DFT results

Formula	System	Method	Remark	Result
Ga$_2$O$_3$ in the amorphous state	O atom (bonded to 3 Ga; 3.68 Å from the defect) at interstitial H (charge -1; as H on metal; nearest metals Ga at 1.6 Å, Ga at 2.5 Å, Ga at 3.0 Å, Ga at 3.2 Å and Ga at 3.3 Å)	LAK on r2SCAN geometries	such values missed their lab check; a learned potential made the glass; usually not the lowest form at this charge; includes a lasting rearrangement of the glass	quadrupole coupling C_Q of ¹⁷O 3.80 MHz
amorphous InGaZnO_x (In/Ga/Zn molar ratio 1/1/2)	O atom (bonded to 1 Ga and 2 Zn; 2.82 Å from the defect) at an O vacancy holding one H (charge -1; as H on metal; the missing O was bonded to 1 Ga and 2 Zn; nearest metals Zn at 1.6 Å, Ga at 1.7 Å, Zn at 2.1 Å, Zn at 3.2 Å and Ga at 3.3 Å)	LAK on r2SCAN geometries	such values missed their lab check; a learned potential made the glass; it may ionize in a larger cell; metals trap two of the electrons, and in HSE06 such forms are almost never as stable as charge +1	quadrupole coupling C_Q of ¹⁷O -2.42 MHz
In-Ga-O in the amorphous phase (In:Ga at. ratio 1:5)	O atom (bonded to 1 In and 3 Ga; to 1 In and 2 Ga without the defect; 3.19 Å from the defect) at interstitial H (charge -1; as a hydroxyl; nearest metals Ga at 2.4 Å, Ga at 2.7 Å, In at 2.7 Å, Ga at 2.8 Å and In at 3.2 Å)	r2SCAN	such values missed their lab check; a learned potential made the glass; it may ionize in a larger cell; metals trap two of the electrons, and in HSE06 such forms are almost never as stable as charge +1	quadrupole coupling C_Q of ¹⁷O 4.75 MHz; field-gradient asymmetry η 0.27
amorphous In-Zn oxide (In:Zn = 5:1)	O atom (bonded to 4 In; 3.07 Å from the defect) at an O vacancy (charge 0; the missing O was bonded to 4 In; nearest metals In at 1.9 Å, In at 2.3 Å, In at 2.5 Å, In at 2.7 Å and Zn at 3.1 Å)	LAK on r2SCAN geometries	such values missed their lab check; a learned potential made the glass; it may ionize in a larger cell	quadrupole coupling C_Q of ¹⁷O 2.59 MHz
In-Ga-O in the amorphous phase (In:Ga at. ratio 1:2)	O atom (bonded to 2 In and 2 Ga; 3.19 Å from the defect) at an O vacancy (charge +2; the missing O was bonded to 2 In and 1 Ga; nearest metals Ga at 2.2 Å, In at 2.5 Å, Ga at 2.5 Å, In at 2.9 Å and In at 3.5 Å)	HSE06 on r2SCAN geometries	such values missed their lab check; a learned potential made the glass	quadrupole coupling C_Q of ¹⁷O -3.23 MHz
In-Zn-O in the amorphous phase (In:Zn at. ratio 1:5)	O atom (bonded to 3 In and 1 Zn; to 2 In and 2 Zn without the defect; 3.80 Å from the defect) at interstitial H (charge -1; as a hydroxyl; nearest metals Zn at 2.3 Å, Zn at 2.3 Å, Zn at 2.6 Å, In at 2.6 Å and In at 2.6 Å)	r2SCAN	such values missed their lab check; a learned potential made the glass; metals trap two of the electrons, and in HSE06 such forms are almost never as stable as charge +1	quadrupole coupling C_Q of ¹⁷O 1.80 MHz; field-gradient asymmetry η 0.85
amorphous In-Ga-Zn oxide (In:Ga:Zn = 2:1:3)	O atom (of a hydroxyl; neighbours Zn at 1.93 Å (which has 4 O), Zn at 2.08 Å (5 O), Zn at 2.14 Å (5 O); H at 0.976 Å; 0.98 Å from the defect) at interstitial H (charge -1; as a hydroxyl; nearest metals Zn at 2.3 Å, Zn at 2.4 Å, Zn at 2.5 Å, Zn at 2.6 Å and In at 2.8 Å)	LAK on r2SCAN geometries	such values missed their lab check; a learned potential made the glass; metals trap two of the electrons, and in HSE06 such forms are almost never as stable as charge +1; includes a lasting rearrangement of the glass	quadrupole coupling C_Q of ¹⁷O -5.49 MHz; field-gradient asymmetry η 0.32
amorphous InGaZnO_x (In/Ga/Zn molar ratio 1/2/1)	O atom (bonded to 2 In and 1 Ga; 3.32 Å from the defect) at an O vacancy with one H 2.3 Å away (charge -1; as H on metal; the missing O was bonded to 1 In, 2 Ga and 1 Zn; the metals nearest to the vacant site are Ga at 1.6 Å, In at 1.7 Å, Ga at 2.5 Å, Zn at 2.6 Å and In at 3.7 Å)	LAK on r2SCAN geometries	such values missed their lab check; a learned potential made the glass; metals trap two of the electrons, and in HSE06 such forms are almost never as stable as charge +1	quadrupole coupling C_Q of ¹⁷O 3.90 MHz